{"compound": "alpha-trilithium antimonide", "system": "at 300 K", "method": "r²SCAN", "upper cut-off frequency enclosing 50% of the integrated spectral thermal conductivity κ(ω) [1/cm]": 55, "upper cut-off frequency enclosing 90% of the integrated spectral thermal conductivity κ(ω) [1/cm]": 95}
{"compound": "YMnAlS₄", "space_group": "Imma, No. 74", "system": "at 300 K", "method": "r²SCAN", "upper cut-off frequency enclosing 50% of the integrated spectral thermal conductivity κ(ω) [1/cm]": 47, "upper cut-off frequency enclosing 90% of the integrated spectral thermal conductivity κ(ω) [1/cm]": 129}
{"compound": "calcium hafnium oxide", "space_group": "R-3, No. 148", "system": "at 600 K", "method": "r²SCAN", "upper cut-off frequency enclosing 50% of the integrated spectral thermal conductivity κ(ω) [1/cm]": 56, "upper cut-off frequency enclosing 90% of the integrated spectral thermal conductivity κ(ω) [1/cm]": 192}
{"compound": "Y₂NiCoO₆", "space_group": "P2₁/c, No. 14", "system": "at 300 K", "method": "r2SCAN+U", "upper cut-off frequency enclosing 50% of the integrated spectral thermal conductivity κ(ω) [1/cm]": 79, "upper cut-off frequency enclosing 90% of the integrated spectral thermal conductivity κ(ω) [1/cm]": 219}
{"compound": "monoclinic cerium orthoniobate", "system": "at 300 K", "method": "r2SCAN+U", "upper cut-off frequency enclosing 50% of the integrated spectral thermal conductivity κ(ω) [1/cm]": 66, "upper cut-off frequency enclosing 90% of the integrated spectral thermal conductivity κ(ω) [1/cm]": 344}
{"compound": "Ga₃PSe₃", "space_group": "Pmn2₁, No. 31", "system": "at 300 K", "method": "r²SCAN", "upper cut-off frequency enclosing 50% of the integrated spectral thermal conductivity κ(ω) [1/cm]": 47, "upper cut-off frequency enclosing 90% of the integrated spectral thermal conductivity κ(ω) [1/cm]": 101}
{"compound": "VS", "space_group": "P63/mmc", "system": "at 300 K", "method": "r²SCAN", "upper cut-off frequency enclosing 50% of the integrated spectral thermal conductivity κ(ω) [1/cm]": 87, "upper cut-off frequency enclosing 90% of the integrated spectral thermal conductivity κ(ω) [1/cm]": 186}
{"compound": "BiPtAlO₆", "space_group": "P-31c, No. 163", "system": "at 300 K", "method": "r²SCAN", "upper cut-off frequency enclosing 50% of the integrated spectral thermal conductivity κ(ω) [1/cm]": 70, "upper cut-off frequency enclosing 90% of the integrated spectral thermal conductivity κ(ω) [1/cm]": 132}
{"compound": "KLi3B4O8", "space_group": "R-3", "system": "at 300 K", "method": "r²SCAN", "upper cut-off frequency enclosing 50% of the integrated spectral thermal conductivity κ(ω) [1/cm]": 57, "upper cut-off frequency enclosing 90% of the integrated spectral thermal conductivity κ(ω) [1/cm]": 122}
{"compound": "CuSc₅Te₈", "space_group": "F-43m, No. 216", "system": "at 300 K", "method": "r2SCAN+rVV10", "upper cut-off frequency enclosing 50% of the integrated spectral thermal conductivity κ(ω) [1/cm]": 27, "upper cut-off frequency enclosing 90% of the integrated spectral thermal conductivity κ(ω) [1/cm]": 65}
{"compound": "Ba₂BiCmO₆", "space_group": "P2₁/c, No. 14", "system": "at 300 K", "method": "r²SCAN", "upper cut-off frequency enclosing 50% of the integrated spectral thermal conductivity κ(ω) [1/cm]": 63, "upper cut-off frequency enclosing 90% of the integrated spectral thermal conductivity κ(ω) [1/cm]": 268}
{"compound": "Al2CS", "space_group": "I-42d", "system": "at 300 K", "method": "r²SCAN", "upper cut-off frequency enclosing 50% of the integrated spectral thermal conductivity κ(ω) [1/cm]": 131, "upper cut-off frequency enclosing 90% of the integrated spectral thermal conductivity κ(ω) [1/cm]": 268}
{"compound": "SrIn₂Se₄", "space_group": "Cccm, No. 66", "system": "at 600 K", "method": "r2SCAN+rVV10", "upper cut-off frequency enclosing 50% of the integrated spectral thermal conductivity κ(ω) [1/cm]": 32, "upper cut-off frequency enclosing 90% of the integrated spectral thermal conductivity κ(ω) [1/cm]": 90}
{"compound": "NiBSe₃", "space_group": "C2/m, No. 12", "system": "at 300 K", "method": "r2SCAN+rVV10", "upper cut-off frequency enclosing 50% of the integrated spectral thermal conductivity κ(ω) [1/cm]": 55, "upper cut-off frequency enclosing 90% of the integrated spectral thermal conductivity κ(ω) [1/cm]": 116}
{"compound": "La₆Cu₆O₁₇", "space_group": "P312, No. 149", "system": "at 300 K", "method": "r²SCAN", "upper cut-off frequency enclosing 50% of the integrated spectral thermal conductivity κ(ω) [1/cm]": 45, "upper cut-off frequency enclosing 90% of the integrated spectral thermal conductivity κ(ω) [1/cm]": 159}
{"compound": "cadmium dichloride", "space_group": "R-3m, No. 166", "system": "at 300 K", "method": "r2SCAN+rVV10", "upper cut-off frequency enclosing 50% of the integrated spectral thermal conductivity κ(ω) [1/cm]": 41, "upper cut-off frequency enclosing 90% of the integrated spectral thermal conductivity κ(ω) [1/cm]": 108}
{"compound": "Ca₂OTe", "space_group": "P4/nmm, No. 129", "system": "at 600 K", "method": "r²SCAN", "upper cut-off frequency enclosing 50% of the integrated spectral thermal conductivity κ(ω) [1/cm]": 63, "upper cut-off frequency enclosing 90% of the integrated spectral thermal conductivity κ(ω) [1/cm]": 256}
{"compound": "CuPtF₆", "space_group": "P-1, No. 2", "system": "at 300 K", "method": "r²SCAN", "upper cut-off frequency enclosing 50% of the integrated spectral thermal conductivity κ(ω) [1/cm]": 51, "upper cut-off frequency enclosing 90% of the integrated spectral thermal conductivity κ(ω) [1/cm]": 149}
{"compound": "In₂SnS", "space_group": "I-42d, No. 122", "system": "at 600 K", "method": "r2SCAN+rVV10", "upper cut-off frequency enclosing 50% of the integrated spectral thermal conductivity κ(ω) [1/cm]": 27, "upper cut-off frequency enclosing 90% of the integrated spectral thermal conductivity κ(ω) [1/cm]": 87}
{"compound": "Ba₂PN₃", "space_group": "P-1, No. 2", "system": "at 300 K", "method": "r²SCAN", "upper cut-off frequency enclosing 50% of the integrated spectral thermal conductivity κ(ω) [1/cm]": 46, "upper cut-off frequency enclosing 90% of the integrated spectral thermal conductivity κ(ω) [1/cm]": 280}
{"compound": "Ba2CoInO5", "space_group": "P21", "system": "at 300 K", "method": "r2SCAN+U", "upper cut-off frequency enclosing 50% of the integrated spectral thermal conductivity κ(ω) [1/cm]": 46, "upper cut-off frequency enclosing 90% of the integrated spectral thermal conductivity κ(ω) [1/cm]": 137}
{"compound": "LaYTe₃", "space_group": "Cmcm, No. 63", "system": "at 300 K", "method": "r2SCAN+rVV10", "upper cut-off frequency enclosing 50% of the integrated spectral thermal conductivity κ(ω) [1/cm]": 47, "upper cut-off frequency enclosing 90% of the integrated spectral thermal conductivity κ(ω) [1/cm]": 133}
{"compound": "6H-zinc monoselenide", "space_group": "P6₃mc, No. 186", "system": "at 300 K", "method": "r²SCAN", "upper cut-off frequency enclosing 50% of the integrated spectral thermal conductivity κ(ω) [1/cm]": 42, "upper cut-off frequency enclosing 90% of the integrated spectral thermal conductivity κ(ω) [1/cm]": 102}
{"compound": "CaFe₃O₅", "space_group": "Cmcm, No. 63", "system": "at 600 K", "method": "r2SCAN+U", "upper cut-off frequency enclosing 50% of the integrated spectral thermal conductivity κ(ω) [1/cm]": 90, "upper cut-off frequency enclosing 90% of the integrated spectral thermal conductivity κ(ω) [1/cm]": 286}
{"compound": "Ba₂HfSnO₆", "space_group": "Fm-3m, No. 225", "system": "at 600 K", "method": "r²SCAN", "upper cut-off frequency enclosing 50% of the integrated spectral thermal conductivity κ(ω) [1/cm]": 85, "upper cut-off frequency enclosing 90% of the integrated spectral thermal conductivity κ(ω) [1/cm]": 293}
{"compound": "MgS", "space_group": "F-43m", "system": "at 300 K", "method": "r²SCAN", "upper cut-off frequency enclosing 50% of the integrated spectral thermal conductivity κ(ω) [1/cm]": 99, "upper cut-off frequency enclosing 90% of the integrated spectral thermal conductivity κ(ω) [1/cm]": 174}
{"compound": "alpha′-digallium trisulfide", "space_group": "Cc, No. 9", "system": "at 600 K", "method": "r²SCAN", "upper cut-off frequency enclosing 50% of the integrated spectral thermal conductivity κ(ω) [1/cm]": 47, "upper cut-off frequency enclosing 90% of the integrated spectral thermal conductivity κ(ω) [1/cm]": 91}
{"compound": "Ba₂Nb₂O₇", "space_group": "Cmc2₁, No. 36", "system": "at 300 K", "method": "r²SCAN", "upper cut-off frequency enclosing 50% of the integrated spectral thermal conductivity κ(ω) [1/cm]": 79, "upper cut-off frequency enclosing 90% of the integrated spectral thermal conductivity κ(ω) [1/cm]": 323}
{"compound": "K₂Pd₂USe₄", "space_group": "C2/m, No. 12", "system": "at 300 K", "method": "r2SCAN+rVV10", "upper cut-off frequency enclosing 50% of the integrated spectral thermal conductivity κ(ω) [1/cm]": 29, "upper cut-off frequency enclosing 90% of the integrated spectral thermal conductivity κ(ω) [1/cm]": 78}
{"compound": "alumotantite (aluminum orthotantalate)", "system": "at 600 K", "method": "r²SCAN", "upper cut-off frequency enclosing 50% of the integrated spectral thermal conductivity κ(ω) [1/cm]": 93, "upper cut-off frequency enclosing 90% of the integrated spectral thermal conductivity κ(ω) [1/cm]": 325}
{"compound": "Cu₂SiSe₃", "space_group": "Cc, No. 9", "system": "at 300 K", "method": "r²SCAN", "upper cut-off frequency enclosing 50% of the integrated spectral thermal conductivity κ(ω) [1/cm]": 28, "upper cut-off frequency enclosing 90% of the integrated spectral thermal conductivity κ(ω) [1/cm]": 52}
{"compound": "MgSi(BO3)2", "space_group": "R-3", "system": "at 600 K", "method": "r²SCAN", "upper cut-off frequency enclosing 50% of the integrated spectral thermal conductivity κ(ω) [1/cm]": 167, "upper cut-off frequency enclosing 90% of the integrated spectral thermal conductivity κ(ω) [1/cm]": 404}